Calculated properties

Calculations on orthorhombic Zn2IrCa (No. 63) with optB88-vdW yield a density of states within about 0.4 eV of the Fermi energy of 0.436 states/eV per atom.
With DFT (PBEsol), we obtain for a Ru-on-Co substitution (Ru_Co) in tetragonal Co2CaSiP (No. 107) (site fraction 1/10) a density of states within about 0.4 eV of the Fermi energy of 0.578 states/eV per atom.
With DFT (r2SCAN), we obtain for a Ca-on-La substitution (Ca_La) (4-fold site) in orthorhombic NbLa3O7 (No. 63) (Ca doping level: 8.33%) a net spin magnetisation per cell of 1 Bohr magnetons and a maximum atom-resolved spin moment of 0.118 Bohr magnetons.
Calculations on a neutral Cd monovacancy (V_Cd) in rhombohedral CdK4Br6 (No. 167) (44-atom supercell, referenced to the pure elements) with MACE-MPA-0 (machine-learned potential) yield a formation energy of 2.91 eV.
With DFT (LDA), we obtain for a neutral O monovacancy (V_O) (3-fold site) in orthorhombic bismuth orthotantalate (No. 30) (24-atom supercell, referenced to the pure elements) (remark: doubtful: it includes the strain energy of another functional's geometry) a formation energy of 4.89 eV.
Calculations on orthorhombic GaRuSr4O8 (No. 65) with BEEF-vdW (remark: not the ground state) yield a formation energy of -2.35 eV/atom.
With optPBE-vdW, we obtain for a neutral Ni vacancy (site 5 of 8) in FePtPd2Ni12 (Pmm2) (32-atom cell, from the pure elements) (remark: doubtful: it includes the strain energy of another functional's geometry) a formation energy of 0.78 eV.
With hybrid DFT (HSE06), we obtain for a neutral Y vacancy in MgYAg6 (C2/m) (32-atom cell, from the pure elements) (remark: doubtful: it includes the strain energy of another functional's geometry) a formation energy of 2.12 eV.
Calculations on a (100)-oriented surface of tetragonal PdSr3Ba (No. 107) (12.1-Å-thick slab) with optPBE-vdW yield an electron work function of 2.66 eV.
With hybrid DFT (HSE06), we obtain for a (101)-oriented surface of tetragonal Rh4MnHf5 (No. 123) (9.4-Å-thick slab) an electron work function of 3.69 eV.
Calculations on a (100)-oriented surface of orthorhombic Tl3ClBr2 (No. 71) (11.5-Å-thick slab) with hybrid DFT (HSE06) yield a ⟨dNN⟩ of 3.184 Å, a geometric slab thickness excluding atomic radii of 9.274 Å and a minimum distance between any two atoms of 3.056 Å.
Calculations on the (10-10) surface of Pd2NiTe6 (P-31m) (6.0 Å film) with DFT (PBEsol) yield a theoretical band gap of 0.00 eV.
Calculations on orthorhombic InSc2N (No. 63) with r2SCAN+D3(BJ)-ATM yield a density of states within about 0.2 eV of the Fermi energy of 0.653 states/eV per atom.
With DFT (PBEsol), we obtain for a Sn-on-Al substitution (Sn_Al) (6-fold site) in monoclinic Al7Cu2Sc3 (No. 12) (site fraction 1/21) a substitution energy of 0.51 eV.
With DFT (PBEsol), we obtain for a Re-on-Ge substitution (Re_Ge) (site 1 of 3) in triclinic CaGe2O5 (site fraction 1/8) (remark: doubtful: two programs disagree under PBEsol) a maximum atom-resolved spin moment of 1.550 Bohr magnetons.
With OFR2, we obtain for a neutral O monovacancy (V_O) (site 3 of 3) in monoclinic SnMn4O8 (No. 12) (26-site supercell) (remark: not the ground state) a theoretical largest energy gap near the Fermi level of 0.512 eV and a theoretical E_gap (HOMO-LUMO) of 0.512 eV.